First-principles data

Q: What does rVV10 give for a neutral O vacancy (site 4 of 4) in CdSn3O4 (P21/m) (32-atom cell, from the pure elements)?
A: The formation energy E_f is 3.8 eV.